reaction Pt(MeCp)(CH3)* → Pt(MeCp)* + CH3* on Pt(111)
functional: harmonic transition-state theory on optB88-vdW//rev-vdW-DF2
remark: the same calculation in rev-vdW-DF2 missed its lab check on barriers
base-10 logarithm of the forward reaction rate constant in s⁻¹ at 200 °C: 6.4
base-10 logarithm of the forward reaction rate constant in s⁻¹ at 300 °C: 7.5
base-10 logarithm of the forward reaction rate constant in s⁻¹ at 400 °C: 8.3
lg(k_rev/s⁻¹) at 300 °C, site-normalised, unit coverages: 4.8

the reaction CH2NC* → CH2* + CN* on Si-terminated IrSi(011) (axes b < a < c)
functional: harmonic transition-state theory on rev-vdW-DF2
remark: this method missed its lab check on barriers
base-10 logarithm of the forward reaction rate constant in s⁻¹ at 200 °C: -1.7
base-10 logarithm of the forward reaction rate constant in s⁻¹ at 300 °C: 1.2
base-10 logarithm of the forward reaction rate constant in s⁻¹ at 400 °C: 3.2
lg(k_rev/s⁻¹) at 300 °C, site-normalised, unit coverages: 2.6

splitting of adsorbed H2 into 2 adsorbed hydrogen atoms on the iridium (111) surface carrying 1.9 CH2CHCH2 species per square nanometer, A = 1.03 nm²
functional: harmonic transition-state theory on optB88-vdW//rev-vdW-DF2
remark: the same calculation in rev-vdW-DF2 missed its lab check on clean surfaces' barriers; the saddle is mainly another motion than the bond's breaking
base-10 logarithm of the forward reaction rate constant in s⁻¹ at 200 °C: 10.2
base-10 logarithm of the forward reaction rate constant in s⁻¹ at 300 °C: 10.5
base-10 logarithm of the forward reaction rate constant in s⁻¹ at 400 °C: 10.7
lg(k_rev/s⁻¹) at 300 °C, site-normalised, unit coverages: 6.0
decadic logarithm of the reactive sticking coefficient at 300 °C in the absence of blocking by the layer: -1.7

the reaction CHCHO* → C2H2* + O* on Rh(211)
functional: harmonic transition-state theory on rev-vdW-DF2
remark: this method missed its lab check on barriers
base-10 logarithm of the forward reaction rate constant in s⁻¹ at 200 °C: 6.0
base-10 logarithm of the forward reaction rate constant in s⁻¹ at 300 °C: 7.2
base-10 logarithm of the forward reaction rate constant in s⁻¹ at 400 °C: 8.0
lg(k_rev/s⁻¹) at 300 °C, site-normalised, unit coverages: 2.3

dissociation of adsorbed MoOCl3 into MoCl3* and O* on Si-terminated Mo3Si(110)
functional: harmonic transition-state theory on optB88-vdW//rev-vdW-DF2
remark: the same calculation in rev-vdW-DF2 missed its lab check on barriers; the barrier may be too low, as DFT didn't follow the whole path
base-10 logarithm of the forward reaction rate constant in s⁻¹ at 200 °C: 6.7
base-10 logarithm of the forward reaction rate constant in s⁻¹ at 300 °C: 7.9
base-10 logarithm of the forward reaction rate constant in s⁻¹ at 400 °C: 8.7
lg(k_rev/s⁻¹) at 300 °C, site-normalised, unit coverages: 6.0
log10 of the reactive sticking coefficient at 300 °C: 0.0

splitting of Nb(CH3)2Cl* into Nb(CH3)Cl* and CH3* on the NbSi2(10-12) surface with silicon as the outermost layer
functional: harmonic transition-state theory on optB88-vdW//rev-vdW-DF2
remark: the same calculation in rev-vdW-DF2 missed its lab check on barriers; the surface itself rearranges
base-10 logarithm of the forward reaction rate constant in s⁻¹ at 200 °C: 8.1
base-10 logarithm of the forward reaction rate constant in s⁻¹ at 300 °C: 9.0
base-10 logarithm of the forward reaction rate constant in s⁻¹ at 400 °C: 9.5

dissociation of adsorbed CF2C(O)CC(CF3)O into adsorbed CF3C(O)CC(CF)O and F on Cu(111)
functional: harmonic transition-state theory on RPBE//rev-vdW-DF2
base-10 logarithm of the forward reaction rate constant in s⁻¹ at 200 °C: 3.8
base-10 logarithm of the forward reaction rate constant in s⁻¹ at 300 °C: 5.4
base-10 logarithm of the forward reaction rate constant in s⁻¹ at 400 °C: 6.6
lg(k_rev/s⁻¹) at 300 °C, site-normalised, unit coverages: 6.4

H atom transfer from adsorbed SiHCl3 to the Si-terminated (112) surface of tetragonal MoSi2, leaving SiCl3*
functional: harmonic transition-state theory on rev-vdW-DF2
remark: this method missed its lab check on barriers
base-10 logarithm of the forward reaction rate constant in s⁻¹ at 200 °C: 7.3
base-10 logarithm of the forward reaction rate constant in s⁻¹ at 300 °C: 8.1
base-10 logarithm of the forward reaction rate constant in s⁻¹ at 400 °C: 8.7
lg(k_rev/s⁻¹) at 300 °C, site-normalised, unit coverages: -2.2
log10 of the reactive sticking coefficient at 300 °C: -4.7

the reaction CH3C(CH2)CHC(CH3)CH2O* + O* → CH3C(CH)CHC(CH3)CH2O* + OH* on Ru(0001)
functional: harmonic transition-state theory on rev-vdW-DF2
remark: this method missed its lab check on barriers
log10 of the forward rate constant in s⁻¹ at 200 °C, per site at unit coverages: -0.4
log10 of the forward rate constant in s⁻¹ at 300 °C, per site at unit coverages: 2.1
log10 of the forward rate constant in s⁻¹ at 400 °C, per site at unit coverages: 3.9
lg(k_rev/s⁻¹) at 300 °C, site-normalised, unit coverages: 3.2

scission of SiH2CH3* into SiHCH3* and H* on the (011) face of PtSi terminated by Si (axes b < a < c)
functional: harmonic transition-state theory on rev-vdW-DF2
remark: this method missed its lab check on barriers
base-10 logarithm of the forward reaction rate constant in s⁻¹ at 200 °C: 5.6
base-10 logarithm of the forward reaction rate constant in s⁻¹ at 300 °C: 6.7
base-10 logarithm of the forward reaction rate constant in s⁻¹ at 400 °C: 7.5
lg(k_rev/s⁻¹) at 300 °C, site-normalised, unit coverages: 5.0

the reaction MoO2Br2* → MoO2Br* + Br* on Mo(110)
functional: harmonic transition-state theory on optB88-vdW//rev-vdW-DF2
remark: the same calculation in rev-vdW-DF2 missed its lab check on barriers; it probably has a faster way to split
base-10 logarithm of the forward reaction rate constant in s⁻¹ at 200 °C: 9.7
base-10 logarithm of the forward reaction rate constant in s⁻¹ at 300 °C: 10.2
base-10 logarithm of the forward reaction rate constant in s⁻¹ at 400 °C: 10.5
lg(k_rev/s⁻¹) at 300 °C, site-normalised, unit coverages: 8.0
log10 of the reactive sticking coefficient at 300 °C: 0.0

*Mo(NH2)F2 + *H → *Mo(NH2)F + *HF over Mo/N-terminated β-phase Mo2N(001)
functional: harmonic transition-state theory on r2SCAN+rVV10//rev-vdW-DF2
remark: the same calculation in rev-vdW-DF2 missed its lab check on barriers
log10 of the forward rate constant in s⁻¹ at 200 °C, per site at unit coverages: -4.9
log10 of the forward rate constant in s⁻¹ at 300 °C, per site at unit coverages: -1.7
log10 of the forward rate constant in s⁻¹ at 400 °C, per site at unit coverages: 0.5
lg(k_rev/s⁻¹) at 300 °C, site-normalised, unit coverages: 12.5

dissociative step AlH → Al + H with all species adsorbed on Al/Rh-terminated RhAl(110)
functional: harmonic transition-state theory on optB88-vdW//rev-vdW-DF2
remark: the same calculation in rev-vdW-DF2 missed its lab check on barriers
base-10 logarithm of the forward reaction rate constant in s⁻¹ at 200 °C: 9.0
base-10 logarithm of the forward reaction rate constant in s⁻¹ at 300 °C: 9.7
base-10 logarithm of the forward reaction rate constant in s⁻¹ at 400 °C: 10.2
lg(k_rev/s⁻¹) at 300 °C, site-normalised, unit coverages: 10.2

reaction Cu(Cp)* → Cu(cyclo[CCHCHCHCH])* + H* on Al-terminated θ-CuAl2(001)
functional: harmonic transition-state theory on r2SCAN+rVV10//rev-vdW-DF2
remark: the same calculation in rev-vdW-DF2 missed its lab check on barriers
base-10 logarithm of the forward reaction rate constant in s⁻¹ at 200 °C: -0.8
base-10 logarithm of the forward reaction rate constant in s⁻¹ at 300 °C: 1.4
base-10 logarithm of the forward reaction rate constant in s⁻¹ at 400 °C: 3.0
lg(k_rev/s⁻¹) at 300 °C, site-normalised, unit coverages: 1.7

the reaction N2H4* → 2 NH2* on W(110)
functional: harmonic transition-state theory on rev-vdW-DF2
remark: this method missed its lab check on barriers
base-10 logarithm of the forward reaction rate constant in s⁻¹ at 200 °C: 11.4
base-10 logarithm of the forward reaction rate constant in s⁻¹ at 300 °C: 11.7
base-10 logarithm of the forward reaction rate constant in s⁻¹ at 400 °C: 12.0
lg(k_rev/s⁻¹) at 300 °C, site-normalised, unit coverages: -13.1
log10 of the reactive sticking coefficient at 300 °C: 0.0

dissociation of SiClOC(CH3)(CHC(CH3)(O))* into SiOC(CH3)(CHC(CH3)(O))* and Cl* on Ru/Si-terminated RuSi(110) (CsCl structure)
functional: harmonic transition-state theory on rev-vdW-DF2
remark: this method missed its lab check on barriers
base-10 logarithm of the forward reaction rate constant in s⁻¹ at 200 °C: 3.8
base-10 logarithm of the forward reaction rate constant in s⁻¹ at 300 °C: 5.7
base-10 logarithm of the forward reaction rate constant in s⁻¹ at 400 °C: 7.0
lg(k_rev/s⁻¹) at 300 °C, site-normalised, unit coverages: 11.0

reaction H2* + Cl* → HCl* + H* on Al-terminated γ-TiAl(110)
functional: harmonic transition-state theory on optB88-vdW//rev-vdW-DF2
remark: the same calculation in rev-vdW-DF2 missed its lab check on barriers; a lower path, on which other bonds change too, may exist
log10 of the forward rate constant in s⁻¹ at 200 °C, per site at unit coverages: -5.1
log10 of the forward rate constant in s⁻¹ at 300 °C, per site at unit coverages: -2.4
log10 of the forward rate constant in s⁻¹ at 400 °C, per site at unit coverages: -0.5
lg(k_rev/s⁻¹) at 300 °C, site-normalised, unit coverages: 5.3

CH3CHCH2_ad → CH2CHCH2_ad + H_ad on δ-Ni2Si (100) (Ni-terminated, axes b < a < c)
functional: harmonic transition-state theory on rev-vdW-DF2
remark: this method missed its lab check on barriers
base-10 logarithm of the forward reaction rate constant in s⁻¹ at 200 °C: 6.7
base-10 logarithm of the forward reaction rate constant in s⁻¹ at 300 °C: 7.7
base-10 logarithm of the forward reaction rate constant in s⁻¹ at 400 °C: 8.4
lg(k_rev/s⁻¹) at 300 °C, site-normalised, unit coverages: 8.8
log10 of the reactive sticking coefficient at 300 °C: 0.0

dissociation of adsorbed CH3CH2CH into CH3CH2C* and H* on Si-terminated NiSi2(111)
functional: harmonic transition-state theory on rev-vdW-DF2
remark: this method missed its lab check on barriers
base-10 logarithm of the forward reaction rate constant in s⁻¹ at 200 °C: -1.7
base-10 logarithm of the forward reaction rate constant in s⁻¹ at 300 °C: 1.0
base-10 logarithm of the forward reaction rate constant in s⁻¹ at 400 °C: 2.9
lg(k_rev/s⁻¹) at 300 °C, site-normalised, unit coverages: 5.1

reaction Ti(NH3)CpCl3* → Ti(HCl)(NH2)CpCl2* on N/Ti-terminated TiN(100)
functional: harmonic transition-state theory on r2SCAN+rVV10//rev-vdW-DF2
remark: the same calculation in rev-vdW-DF2 missed its lab check on barriers; probably too high; only an estimate, as no saddle converged
base-10 logarithm of the forward reaction rate constant in s⁻¹ at 200 °C: -16.9
base-10 logarithm of the forward reaction rate constant in s⁻¹ at 300 °C: -11.2
base-10 logarithm of the forward reaction rate constant in s⁻¹ at 400 °C: -7.2
log10(k_rev/s⁻¹) at 300 °C: -1.8

reaction Ta((CH3)3CN)(CH3NCH2)(N(CH3)2)2* → Ta((CH3)3CN)(N(CH3)2)2* + CH3NCH2* on N-terminated ε-TaN(10-11)
functional: harmonic transition-state theory on optB88-vdW//rev-vdW-DF2
remark: the same calculation in rev-vdW-DF2 missed its lab check on barriers
base-10 logarithm of the forward reaction rate constant in s⁻¹ at 200 °C: 10.2
base-10 logarithm of the forward reaction rate constant in s⁻¹ at 300 °C: 10.7
base-10 logarithm of the forward reaction rate constant in s⁻¹ at 400 °C: 11.0
lg(k_rev/s⁻¹) at 300 °C, site-normalised, unit coverages: -8.2

splitting of CH3C(C)CH* into CH3CC* and CH* on the RuAl(100) surface with aluminum as the outermost layer
functional: harmonic transition-state theory on r2SCAN+rVV10//rev-vdW-DF2
remark: the same calculation in rev-vdW-DF2 missed its lab check on barriers
base-10 logarithm of the forward reaction rate constant in s⁻¹ at 200 °C: -3.1
base-10 logarithm of the forward reaction rate constant in s⁻¹ at 300 °C: -0.2
base-10 logarithm of the forward reaction rate constant in s⁻¹ at 400 °C: 1.9
lg(k_rev/s⁻¹) at 300 °C, site-normalised, unit coverages: 6.8

reaction Co(tmeda)Cl* → Co(tmeda)* + Cl* on Co/Si-terminated CoSi(100), tmeda: tetramethylethylenediamine
functional: harmonic transition-state theory on rev-vdW-DF2
remark: this method missed its lab check on barriers
base-10 logarithm of the forward reaction rate constant in s⁻¹ at 200 °C: 9.1
base-10 logarithm of the forward reaction rate constant in s⁻¹ at 300 °C: 10.0
base-10 logarithm of the forward reaction rate constant in s⁻¹ at 400 °C: 10.5
lg(k_rev/s⁻¹) at 300 °C, site-normalised, unit coverages: 13.1

dissociation of adsorbed C2H2 into CHC* and H* on Al-terminated Al3Ti(110)
functional: harmonic transition-state theory on r2SCAN+rVV10//rev-vdW-DF2
remark: the same calculation in rev-vdW-DF2 missed its lab check on barriers
base-10 logarithm of the forward reaction rate constant in s⁻¹ at 200 °C: 3.9
base-10 logarithm of the forward reaction rate constant in s⁻¹ at 300 °C: 5.6
base-10 logarithm of the forward reaction rate constant in s⁻¹ at 400 °C: 6.8
lg(k_rev/s⁻¹) at 300 °C, site-normalised, unit coverages: 9.8
log10 of the reactive sticking coefficient at 300 °C: 0.0